First-principles data

r2SCAN predicts that Ta4N5 [I4/m] (at 300 K) (remark: metallic, and in good metals electrons carry most of the heat; the lattice part leaves out scattering by electrons, so may be too high) has a Wiedemann–Franz estimate of κe at T = 300 K of 9.4 W/mK, a phonon thermal conductivity of 17 W/mK, an isotopically pure κph of 17 W/mK, a lattice thermal conductivity at a crystallite size of 100 nm of 9.5 W/mK, a phonon thermal diffusivity of 6.3 mm²/s, a constant-volume heat capacity of 2.77 MJ/(m³ K) and an anharmonic phonon line width in % of frequency (heat-capacity-weighted average) of 0.93.
r2SCAN predicts that Hf2TiNi2Pd2As4 [Pm] (temperature: 300 K) (remark: metallic, and in good metals electrons carry most of the heat; the lattice part leaves out scattering by electrons, so may be too high) has a κph ∥ a of 3.6 W/mK, a lattice thermal conductivity along the b axis of 4.9 W/mK and a lattice part of the thermal conductivity along c of 4.5 W/mK.
r2SCAN + SOC gives hole carriers in CaSiTeO6 [P312] (remark: The holes are so heavy that they may hop rather than move in bands, which the calculation assumes) a Seebeck coefficient (1e+18 cm⁻³ doping, 900 K) of 913 μV/K, a Seebeck coefficient (1e+19 cm⁻³ doping, 900 K) of 714 μV/K, a Seebeck coefficient (1e+20 cm⁻³ doping, 900 K) of 516 μV/K and a Seebeck coefficient (1e+21 cm⁻³ doping, 900 K) of 318 μV/K.
r2SCAN predicts that Co2Al5 [P6_3/mmc] (temperature: 600 K) has a median mean free path of heat carriers of 13 nm, a median group velocity vg of the heat carriers of 4.1 km s⁻¹ and a median τph (heat carriers) of 3.4 ps.
r2SCAN+rVV10 predicts that C9H7NO4Zn [C2/c] has a r.m.s. amplitude of vibration of oxygen parallel to the a axis at 298 K of 0.116 angstrom, a r.m.s. amplitude of vibration of oxygen parallel to the b axis at 298 K of 0.110 angstrom and a root-mean-square displacement of oxygen along the c axis at 298 K of 0.139 angstrom.
r2SCAN+rVV10 predicts that BaY2Te4 [Pnma] has a F_vib including zero-point energy at 50 K of 18 meV/atom, a F_vib including zero-point energy at 100 K of 11 meV/atom, a F_vib including zero-point energy at 200 K of -19 meV/atom, a F_vib including zero-point energy at 298 K of -60 meV/atom, a F_vib including zero-point energy at 600 K of -230 meV/atom and a F_vib including zero-point energy at 1000 K of -515 meV/atom.
r2SCAN predicts that BaB6 [Pm-3m] (remark: without LO-TO splitting) has a highest optical phonon frequency at Γ of 1118 cm⁻¹.
r2SCAN predicts that In2SiO5 [Pnnm] (at 600 K) has a third-order anharmonic force in classically sampled thermal configurations as a percent of the harmonic force of 21, a 100 × τ_4ph⁻¹/τ_total⁻¹ for heat-carrying modes of 14 and a coherences' conductivity κC as a percentage of total lattice thermal conductivity of 14.